At the r2SCAN meta-GGA level, the (11-20) surface of AgPdSc4Zn2 in R-3m (AgPdSc4Zn2 termination above AgPdSc4Zn2) shows an E_surf of 1.33 J m⁻².
According to HSE06 hybrid DFT, Ge incorporated on the Ga sublattice neighboring a F interstitial (Ge_Ga–F_i) in wurtzite GaN (remark: shallow levels aren't counted) has a most positive stable charge state of 2 e and a most negative stable charge state of 0 e.
According to r2SCAN meta-GGA, the (10-10) surface of AuCsF6 in R-3 (F termination above a half layer of F and F) has a shift of the outer F atoms toward the vacuum, relative to the slab midplane of -0.08 Å.
According to r2SCAN meta-GGA, a random mixed crystal of Sc0.625Y0.375AlO3 in Pnma has an alloy formation energy relative to the end members of 16.9 meV atom⁻¹, an interaction parameter Ω of 0.360 eV per shared site, a calculated density of 4.70 g/cm^3 and a relative excess volume V^E/V_Vegard of 0.3 %.
At the HSE06 hybrid DFT level, W interstitial migration in zircon-type O4SiZr (+2 charge state, unpaired electrons: 2) (remark: If the spin changes on the way, to 0 unpaired electrons, the barrier in r2SCAN could be as low as 0.99 eV; If the spin changes on the way, to 0 unpaired electrons, the barrier in HSE06 could be as low as 1.05 eV) shows a migration barrier along [0 0 1] of 1.17 eV.
According to r2SCAN with HSE06 band edges, a H interstitial (H_i) in O10Si3SrY2 in P-1 (Δμ at the growth limit of lowest defect ΔHf) has a defect formation energy at mid-gap of 1.09 eV.
According to r2SCAN+rVV10, Br4GaISn in C2/m has an exfoliation energy of 5.3 meV Å⁻², an exfoliation energy of 33 meV atom⁻¹ and an exfoliation energy from a more stable stacking of 8.0 meV Å⁻².
At the r2SCAN meta-GGA level, the (100) surface of L12 ZrAl3 in Pm-3m (ending in 2 Al over ZrAl) shows an E_vac − EF of 4.30 eV. As measured, ZrAl3 (phase not stated) has a work function of 3.31 eV (1400 K, approximate).
At the r2SCAN meta-GGA level, the (11-1) surface of CrFInO4 in C2/m (O (out of CrO) termination above Cr (out of CrO) and 2 O) shows an E_surf of 0.37 J m⁻².
At the r2SCAN with HSE06 band edges level, C incorporated on the O sublattice (C_O) in CsO12Se2Ta3 in P-3m1 (Wyckoff position 6i (0.49, 0.51, 0.82), at the chemical potential limit that most favours the defect) (remark: further charges may be stable) shows a formation energy at the VBM for charge state +4 of -7.22 eV, a formation energy at the VBM for charge state +3 of -4.20 eV, a formation energy at the VBM for charge state +2 of -2.11 eV, a formation energy at the VBM for charge state -1 of 8.53 eV and a formation energy at the VBM for charge state -2 of 10.95 eV.
According to r2SCAN+rVV10, CrSe6Ta2 in C2/m has a net moment μ_net of the free-standing layer of 2.51 μB per formula unit, a geometric thickness of one layer (without vdW radii) of 3.14 Å, a monolayer strain on release from the crystal of 0.0 %, a d_interlayer (bulk) of 6.35 Å and a shortest distance between atoms in adjacent layers of 3.78 Å.
At the r2SCAN meta-GGA level, the (310) surface of Sr4CaO5 in I4/m (ending in Sr4CaO5 over Sr4CaO5, from the bulk band edges) shows an electron affinity of 0.16 eV.
At the r2SCAN with HSE06 band edges level, a Cu antisite on the Sb site (Cu_Sb) in enargite-type Cu3S4Sb (Δμ at the growth limit of lowest defect ΔHf) (remark: Its formation energy is below zero at every Fermi level, so either the crystal takes up this defect in bulk, or a competing phase that would limit it isn't listed) shows a formation energy at the VBM for charge state +1 of 0.12 eV, a formation energy at the VBM for charge state 0 of -0.11 eV and a formation energy at the VBM for charge state -2 of 1.41 eV.
At the r2SCAN+rVV10 with HSE06 band edges level, Tm incorporated on the Te sublattice (Tm_Te) in MgMoO6Te in P2_12_12 shows a ZPL of the conduction-band-to-defect transition (initial charge state 0) of 2.55 eV, a Franck-Condon shift dFC for capture of an electron by a center of charge 0 of 1.28 eV, an average phonon energy for electron capture in charge state 0 of 42 meV, a S (Huang–Rhys, lower bound) for e⁻ capture at q = 0 of 30.7, a classical barrier for electron capture by multiphonon emission at a center of charge 0 of 0.31 eV and a luminescence peak if a centre of charge 0 captures an electron radiatively of 1.27 eV.
According to r2SCAN+U, the (10-12) surface of FeO6PtSb in P-31c (2 O termination above 2 O and PtSb) has a m_loc of the uppermost Fe sites of 3.79 Bohr magnetons.
At the r2SCAN meta-GGA level, AlNi2O4 in Fd-3m shows a saturation magnetization of 0.53 T and a spin polarisation at the Fermi level of 100 %.
At the r2SCAN meta-GGA level, the (101) surface of Cu9Sn4Sr in I4/mcm (a half layer of Sr termination above Cu) shows an E_vac − EF of 3.93 eV.
At the r2SCAN with HSE06 band edges level, a N self-interstitial (N_i) in Al2C3N6 in R-3c shows a 0–0 transition energy for hole capture starting from charge state -1 of 2.39 eV, a reorganisation energy λ for hole capture by a centre of charge -1 of 1.03 eV, a mean energy of the phonons coupled to hole capture by a centre of charge -1 of 104 meV, a lower limit of the Huang-Rhys parameter for hole capture at q = -1 of 9.9, a classical barrier height Eb for nonradiative h⁺ capture at q = -1 of 0.45 eV and a peak photon energy emitted if hole capture by the -1 charge state is radiative of 1.37 eV.
According to r2SCAN meta-GGA, a neutral Ag monovacancy (V_Ag) in AgAlMg2S4 in I-42m (Ag-rich) has a formation energy without structural relaxation of 1.80 eV.
According to r2SCAN meta-GGA, the (101) surface of tetragonal CoO6OsSr2 (a half layer of Co termination above O) has a shift of the outer Co atoms toward the vacuum, relative to the slab midplane of -0.61 Å.
According to r2SCAN+rVV10, the (10-1) surface of BiCaCuSe3 in P2_1/m (Ca termination above Se) has a mean of the two principal surface stresses (tension positive) of -0.7 N/m.
At the r2SCAN meta-GGA level, the (110) surface of Ho2O3 in Ia-3 (HoO2 termination above O, 2 Ho, O, HoO2 and Ho4O6 and, on the other side, Ho termination above Ho3O6) shows a mean surface excess energy per unit area of 1.42 J m⁻², an occupied surface-state energy referenced to the valence band top of 0.43 eV, a depth of empty surface states below the conduction band minimum of 0.70 eV and a mean direction-averaged surface stress (tensile positive) of 0.3 N/m.
At the HSE06 hybrid DFT level, the (1110) surface of Cd3Mg2S4Te in I-4m2 (CdS termination above Mg, from the bulk band edges) shows an electron affinity of 3.95 eV.
According to r2SCAN with HSE06 band edges, a Mg self-interstitial (Mg_i) in Mg2S3Zn in Cc (remark: further charges may be stable) has an E(+2/0) - E_VBM of 2.92 eV and an E_CBM - E(+2/0) of 1.18 eV.